DFT results

Calculations on *MoOI4 → *MoOI3 + *I over Mo(321) with harmonic transition-state theory on RPBE//rev-vdW-DF2 yield a lg(k_fwd/s⁻¹) at 200 °C of 10.0, a lg(k_fwd/s⁻¹) at 300 °C of 10.4, a lg(k_fwd/s⁻¹) at 400 °C of 10.7 and a log10 of the reactive sticking probability at 300 °C of 0.0.
With harmonic transition-state theory on optB88-vdW//rev-vdW-DF2, we obtain for the reaction CH3N(CH3)CH2CHN(CH3)CH3* → CH3N(CH3)CH2CN(CH3)CH3* + H* on Co(0001) (remark: the same calculation in rev-vdW-DF2 missed its lab check on barriers) a lg(k_fwd/s⁻¹) at 200 °C of 9.1, a lg(k_fwd/s⁻¹) at 300 °C of 9.8, a lg(k_fwd/s⁻¹) at 400 °C of 10.3 and a common logarithm of the rate constant of the back reaction in s⁻¹ per site, at 300 °C and unit coverages of 7.4.
Calculations on the reaction Ta((CH3)3CN)(N(CH3)2)2(NH2)* → Ta((CH3)3CN)(HN(CH3)2)(N(CH3)2)(NH)* on N-terminated ε-TaN(10-11) with harmonic transition-state theory on RPBE//rev-vdW-DF2 yield a lg(k_fwd/s⁻¹) at 200 °C of 11.3, a lg(k_fwd/s⁻¹) at 300 °C of 11.9, a lg(k_fwd/s⁻¹) at 400 °C of 12.2 and a log10 of the reverse rate coefficient in s⁻¹ at 300 °C of -0.5.
With harmonic transition-state theory on rev-vdW-DF2, we obtain for the reaction AlH2(MeCp)* → AlH2* + (MeCp)* on Al/Sc-terminated Al3Sc(111) (remark: this method missed its lab check on barriers; DFT didn't follow the whole path) a lg(k_fwd/s⁻¹) at 200 °C of 10.4, a lg(k_fwd/s⁻¹) at 300 °C of 10.8, a lg(k_fwd/s⁻¹) at 400 °C of 11.1, a common logarithm of the rate constant of the back reaction in s⁻¹ per site, at 300 °C and unit coverages of 3.1 and a log10 of the reactive sticking probability at 300 °C of 0.0.
With harmonic transition-state theory on rev-vdW-DF2, we obtain for Br loss from SiHBr* to give SiH* and Br* on Si-terminated C49-TiSi2(021) (a axis shortest, b axis longest) (remark: this method missed its lab check on barriers) a lg(k_fwd/s⁻¹) at 200 °C of 11.4, a lg(k_fwd/s⁻¹) at 300 °C of 11.6, a lg(k_fwd/s⁻¹) at 400 °C of 11.8 and a common logarithm of the rate constant of the back reaction in s⁻¹ per site, at 300 °C and unit coverages of 5.3.
Calculations on SiFI_ad → SiI_ad + F_ad on PtSi (011) (Si-terminated, axes b < a < c) with harmonic transition-state theory on r²SCAN+rVV10//rev-vdW-DF2 (remark: the same calculation in rev-vdW-DF2 missed its lab check on barriers) yield a lg(k_fwd/s⁻¹) at 200 °C of 6.2, a lg(k_fwd/s⁻¹) at 300 °C of 7.3, a lg(k_fwd/s⁻¹) at 400 °C of 8.0 and a common logarithm of the rate constant of the back reaction in s⁻¹ per site, at 300 °C and unit coverages of 2.1.
With harmonic transition-state theory on RPBE//rev-vdW-DF2, we obtain for Al–ligand bond scission on Al-terminated RuAl(100) (Al(N(CH3)2)F2* → AlF2* + N(CH3)2*) a lg(k_fwd/s⁻¹) at 200 °C of 0.6, a lg(k_fwd/s⁻¹) at 300 °C of 2.8, a lg(k_fwd/s⁻¹) at 400 °C of 4.4, a common logarithm of the rate constant of the back reaction in s⁻¹ per site, at 300 °C and unit coverages of 10.6 and a log10 of the reactive sticking probability at 300 °C of -0.1.
Calculations on SiH3CH3* → CH3* + SiH3* on the Si-terminated TiSi(210) surface (b < c < a) with harmonic transition-state theory on optB88-vdW//rev-vdW-DF2 (remark: the same calculation in rev-vdW-DF2 missed its lab check on barriers) yield a lg(k_fwd/s⁻¹) at 200 °C of 0.2, a lg(k_fwd/s⁻¹) at 300 °C of 2.4, a lg(k_fwd/s⁻¹) at 400 °C of 3.9, a common logarithm of the rate constant of the back reaction in s⁻¹ per site, at 300 °C and unit coverages of 6.6 and a log10 of the reactive sticking probability at 300 °C of -5.1.
Calculations on CH3I* → CH3* + I* on the Si-terminated NbSi2(10-12) surface with harmonic transition-state theory on r²SCAN+rVV10//rev-vdW-DF2 (remark: the same calculation in rev-vdW-DF2 missed its lab check on barriers) yield a lg(k_fwd/s⁻¹) at 200 °C of 4.9, a lg(k_fwd/s⁻¹) at 300 °C of 6.3, a lg(k_fwd/s⁻¹) at 400 °C of 7.2, a common logarithm of the rate constant of the back reaction in s⁻¹ per site, at 300 °C and unit coverages of -10.1 and a log10 of the reactive sticking probability at 300 °C of -3.0.
Calculations on *CH3I → *CH3 + *I on the Al/Co-terminated CoAl(110) facet with harmonic transition-state theory on RPBE//rev-vdW-DF2 (remark: the program warned about an electronic state) yield a lg(k_fwd/s⁻¹) at 200 °C of 8.9, a lg(k_fwd/s⁻¹) at 300 °C of 9.7, a lg(k_fwd/s⁻¹) at 400 °C of 10.2, a common logarithm of the rate constant of the back reaction in s⁻¹ per site, at 300 °C and unit coverages of -2.5 and a log10 of the reactive sticking probability at 300 °C of -3.6.
Calculations on the reaction Mo((CH3)3CNH)((CH3)3CN)(NH3)* → Mo((CH3)3CN)(NH3)* + (CH3)3CNH* on Mo/N-terminated β-Mo2N(001) with harmonic transition-state theory on optB88-vdW//rev-vdW-DF2 (remark: the same calculation in rev-vdW-DF2 missed its lab check on barriers; the program warned about an electronic state) yield a lg(k_fwd/s⁻¹) at 200 °C of 1.4, a lg(k_fwd/s⁻¹) at 300 °C of 3.4, a lg(k_fwd/s⁻¹) at 400 °C of 4.9 and a common logarithm of the rate constant of the back reaction in s⁻¹ per site, at 300 °C and unit coverages of 10.1.
Calculations on Al(CH3CH(CH2)CH3)I* → Al(CH3CH(CH2)CH3)* + I* on Al-terminated Al3Ti(110) with harmonic transition-state theory on optB88-vdW//rev-vdW-DF2 (remark: the same calculation in rev-vdW-DF2 missed its lab check on barriers) yield a lg(k_fwd/s⁻¹) at 200 °C of 11.1, a lg(k_fwd/s⁻¹) at 300 °C of 11.3, a lg(k_fwd/s⁻¹) at 400 °C of 11.4 and a common logarithm of the rate constant of the back reaction in s⁻¹ per site, at 300 °C and unit coverages of 12.4.
With harmonic transition-state theory on r²SCAN+rVV10//rev-vdW-DF2, we obtain for the surface reaction SiBrN(CH3)2_ads → N(CH3)2_ads + SiBr_ads on tetragonal MoSi2(112), Si termination (remark: the same calculation in rev-vdW-DF2 missed its lab check on barriers) a lg(k_fwd/s⁻¹) at 200 °C of 11.9, a lg(k_fwd/s⁻¹) at 300 °C of 12.1 and a lg(k_fwd/s⁻¹) at 400 °C of 12.2.
Calculations on the reaction AlH2* + CuI* → AlH2I* + Cu* on Cu(111) with harmonic transition-state theory on r²SCAN+rVV10//rev-vdW-DF2 (remark: the same calculation in rev-vdW-DF2 missed its lab check on barriers; close to its periodic image, so may depend on the cell's size; a lower minimum lies just before the saddle) yield a log10 of the forward reaction rate per site in s⁻¹ at unit coverages and 200 °C of 12.2, a log10 of the forward reaction rate per site in s⁻¹ at unit coverages and 300 °C of 12.4 and a log10 of the forward reaction rate per site in s⁻¹ at unit coverages and 400 °C of 12.5.
With harmonic transition-state theory on RPBE//rev-vdW-DF2, we obtain for the reaction BH3* + Cl* → BH2* + HCl* on Ru(0001) (remark: no saddle, and the path may rise further) a log10 of the forward reaction rate per site in s⁻¹ at unit coverages and 200 °C of -5.0, a log10 of the forward reaction rate per site in s⁻¹ at unit coverages and 300 °C of -1.4, a log10 of the forward reaction rate per site in s⁻¹ at unit coverages and 400 °C of 1.2 and a common logarithm of the rate constant of the back reaction in s⁻¹ per site, at 300 °C and unit coverages of 13.1.
Calculations on the surface reaction HCOOH(ads) + Cl(ads) → HCOO(ads) + HCl(ads) on W(110) with harmonic transition-state theory on rev-vdW-DF2 (remark: this method missed its lab check on barriers; a lower path, on which other bonds change too, may exist) yield a log10 of the forward reaction rate per site in s⁻¹ at unit coverages and 200 °C of -0.9, a log10 of the forward reaction rate per site in s⁻¹ at unit coverages and 300 °C of 1.7, a log10 of the forward reaction rate per site in s⁻¹ at unit coverages and 400 °C of 3.5 and a common logarithm of the rate constant of the back reaction in s⁻¹ per site, at 300 °C and unit coverages of 10.4.
Calculations on the reaction cyclo[CH(SiCl2)CHCHCHCH]* → (Cp)* + SiCl2* on Si-terminated ZrSi2(021) (axes c < a < b) with harmonic transition-state theory on RPBE//rev-vdW-DF2 yield a lg(k_fwd/s⁻¹) at 200 °C of 9.0, a lg(k_fwd/s⁻¹) at 300 °C of 9.8, a lg(k_fwd/s⁻¹) at 400 °C of 10.3 and a common logarithm of the rate constant of the back reaction in s⁻¹ per site, at 300 °C and unit coverages of 4.1.
Calculations on Al(CH2CHCH2)(C2H5)2(a) → Al(C2H5)2(a) + CH2CHCH2(a), RhAl(110), Al/Rh termination with harmonic transition-state theory on RPBE//rev-vdW-DF2 yield a lg(k_fwd/s⁻¹) at 200 °C of 10.5, a lg(k_fwd/s⁻¹) at 300 °C of 11.0, a lg(k_fwd/s⁻¹) at 400 °C of 11.3, a common logarithm of the rate constant of the back reaction in s⁻¹ per site, at 300 °C and unit coverages of 5.3 and a log10 of the reactive sticking probability at 300 °C of -4.2.
With harmonic transition-state theory on optB88-vdW//rev-vdW-DF2, we obtain for the reaction Rh(cod)* + O* → Rh* + cyclo[CH(O)CH2CH2CHCHCH2CH2CH]* on Rh(211) (cod: 1,5-cyclooctadiene) (remark: the same calculation in rev-vdW-DF2 missed its lab check on barriers; the saddle has no imaginary mode on a rigid slab; the saddle is only one stage's, and another may be higher; DFT didn't follow the whole path) a log10 of the forward reaction rate per site in s⁻¹ at unit coverages and 200 °C of -17.2, a log10 of the forward reaction rate per site in s⁻¹ at unit coverages and 300 °C of -12.3, a log10 of the forward reaction rate per site in s⁻¹ at unit coverages and 400 °C of -8.9 and a common logarithm of the rate constant of the back reaction in s⁻¹ per site, at 300 °C and unit coverages of -2.5.
Calculations on the surface reaction AlCl3* → AlCl2* + Cl* on the Al-terminated γ-TiAl(110) surface with harmonic transition-state theory on rev-vdW-DF2 (remark: this method missed its lab check on barriers) yield a lg(k_fwd/s⁻¹) at 200 °C of 10.5, a lg(k_fwd/s⁻¹) at 300 °C of 10.9, a lg(k_fwd/s⁻¹) at 400 °C of 11.2, a common logarithm of the rate constant of the back reaction in s⁻¹ per site, at 300 °C and unit coverages of 11.7 and a log10 of the reactive sticking probability at 300 °C of 0.0.
Calculations on *CH3CCH → *CH2CCH + *H on the Al/Ir-terminated IrAl(110) facet with harmonic transition-state theory on rev-vdW-DF2 (remark: this method missed its lab check on barriers) yield a lg(k_fwd/s⁻¹) at 200 °C of 2.3, a lg(k_fwd/s⁻¹) at 300 °C of 4.2, a lg(k_fwd/s⁻¹) at 400 °C of 5.4, a common logarithm of the rate constant of the back reaction in s⁻¹ per site, at 300 °C and unit coverages of 3.4 and a log10 of the reactive sticking probability at 300 °C of 0.0.
With harmonic transition-state theory on optB88-vdW//rev-vdW-DF2, we obtain for the reaction CH2NCH2CH2N* → CHNCH2CH2N* + H* on Al/Ni-terminated NiAl(110) (remark: the same calculation in rev-vdW-DF2 missed its lab check on barriers) a lg(k_fwd/s⁻¹) at 200 °C of 5.6, a lg(k_fwd/s⁻¹) at 300 °C of 7.0, a lg(k_fwd/s⁻¹) at 400 °C of 8.0 and a common logarithm of the rate constant of the back reaction in s⁻¹ per site, at 300 °C and unit coverages of 6.2.
With harmonic transition-state theory on rev-vdW-DF2, we obtain for the reaction CH3N(CH3)CH2C(CH3)O(a) → CH3N(CH3)CHC(CH3)O(a) + H(a) on δ-Ni2Si(100), Ni termination, b < a < c axis convention (remark: this method missed its lab check on barriers) a lg(k_fwd/s⁻¹) at 200 °C of 6.7, a lg(k_fwd/s⁻¹) at 300 °C of 8.0, a lg(k_fwd/s⁻¹) at 400 °C of 8.9, a common logarithm of the rate constant of the back reaction in s⁻¹ per site, at 300 °C and unit coverages of 6.8 and a log10 of the reactive sticking probability at 300 °C of 0.0.
With harmonic transition-state theory on RPBE//rev-vdW-DF2, we obtain for the loss of C2H4* from Ir(C2H4)* to leave Ir* on the Si-terminated (011) facet of IrSi (axes chosen so that b < a < c) a lg(k_fwd/s⁻¹) at 200 °C of -0.9, a lg(k_fwd/s⁻¹) at 300 °C of 1.5, a lg(k_fwd/s⁻¹) at 400 °C of 3.3 and a common logarithm of the rate constant of the back reaction in s⁻¹ per site, at 300 °C and unit coverages of 9.2.
With harmonic transition-state theory on RPBE//rev-vdW-DF2, we obtain for C2H4(ads) → 2 CH2(ads) on TaSi2(10-12) with Si termination (remark: the surface itself rearranges) a lg(k_fwd/s⁻¹) at 200 °C of 1.8, a lg(k_fwd/s⁻¹) at 300 °C of 3.8, a lg(k_fwd/s⁻¹) at 400 °C of 5.3, a common logarithm of the rate constant of the back reaction in s⁻¹ per site, at 300 °C and unit coverages of 2.8 and a log10 of the reactive sticking probability at 300 °C of -10.6.
With harmonic transition-state theory on r²SCAN+rVV10//rev-vdW-DF2, we obtain for *CHNH2 → *CHNH + *H over Pt(111) (remark: the same calculation in rev-vdW-DF2 missed its lab check on barriers) a lg(k_fwd/s⁻¹) at 200 °C of 4.5, a lg(k_fwd/s⁻¹) at 300 °C of 6.1, a lg(k_fwd/s⁻¹) at 400 °C of 7.2 and a common logarithm of the rate constant of the back reaction in s⁻¹ per site, at 300 °C and unit coverages of 5.1.
With harmonic transition-state theory on RPBE//rev-vdW-DF2, we obtain for the reaction cyclo[CCCHCHCHCH]* → CHCHCHCHCC* on Si-terminated tetragonal WSi2(112) (remark: the surface itself rearranges) a lg(k_fwd/s⁻¹) at 200 °C of -7.1, a lg(k_fwd/s⁻¹) at 300 °C of -3.6, a lg(k_fwd/s⁻¹) at 400 °C of -1.2 and a log10 of the reverse rate coefficient in s⁻¹ at 300 °C of 5.0.
With harmonic transition-state theory on rev-vdW-DF2, we obtain for the elementary step NH3* → NH2* + H* on the Si-terminated (210) surface of HfSi (cell with b < c < a) (remark: this method missed its lab check on barriers) a lg(k_fwd/s⁻¹) at 200 °C of 1.7, a lg(k_fwd/s⁻¹) at 300 °C of 3.5, a lg(k_fwd/s⁻¹) at 400 °C of 4.8, a common logarithm of the rate constant of the back reaction in s⁻¹ per site, at 300 °C and unit coverages of 5.5 and a log10 of the reactive sticking probability at 300 °C of -0.9.
With harmonic transition-state theory on r²SCAN+rVV10//rev-vdW-DF2, we obtain for *SiH2I → *SiHI + *H on the Co/Si-terminated CoSi(100) facet (remark: the same calculation in rev-vdW-DF2 missed its lab check on barriers; the slab's lower magnetic state isn't used) a lg(k_fwd/s⁻¹) at 200 °C of 10.6, a lg(k_fwd/s⁻¹) at 300 °C of 11.1 and a lg(k_fwd/s⁻¹) at 400 °C of 11.4.
With harmonic transition-state theory on optB88-vdW//rev-vdW-DF2, we obtain for decomposition of adsorbed CCHCC(C)O to adsorbed CCHC and adsorbed CCO on the Ir(211) surface (remark: the same calculation in rev-vdW-DF2 missed its lab check on barriers) a lg(k_fwd/s⁻¹) at 200 °C of 4.0, a lg(k_fwd/s⁻¹) at 300 °C of 5.7, a lg(k_fwd/s⁻¹) at 400 °C of 6.9 and a common logarithm of the rate constant of the back reaction in s⁻¹ per site, at 300 °C and unit coverages of 2.6.